Calculated properties

At the DFT (r2SCAN) level, an In atom (bonded to 6 O; 3.79 Å from the defect) at an O vacancy (charge +2; the missing O was bonded to 2 Ga and 1 Zn; nearest metals Ga at 2.5 Å, Ga at 2.9 Å, Zn at 3.0 Å, Ga at 3.6 Å and In at 3.8 Å) in amorphous InGaZnO4 of low density (4.75 g/cm³) (remark: not checked against measurements; a learned potential made the glass; without the cell's charged background, about 0.2 eV higher per unit of positive charge; with the core hole its sign may differ) shows an initial-state In 1s core-level binding energy shift relative to the In average in the defect-free film of 0.16 eV and an initial-state indium 1s core-electron binding energy minus that of the same atom without the defect of 0.43 eV.